First-principles data

AlC2Nb4 [Cmcm], H as a dilute alloying solute | r2SCAN | ΔH_sol(H on C site): 0.41 eV | E_sol(H_C) at the solubility limit: 0.89 eV | H_C defect relaxation volume ΔV_rel: -0.9 Å³
C2HCl5 [P21/c] | HSE06 | calculated bandgap energy: 6.2 eV
As2FeO6 [P-31m] | r2SCAN | bulk modulus: 167 GPa
ordered CdTe0.2Se0.8 [I-4], V_Se× center, at the Se-rich extreme | r2SCAN+rVV10 | E_form: 2.9 eV